First-principles data

formula & symmetry & case & method & remark & distance from the K atom to its nearest neighbour, P (charge -1) [Å] \\
\hline
InAl3P4 & P-43m & interstitial K, an ordered alloy & HSE06 & this charge state isn't settled & 2.76 \\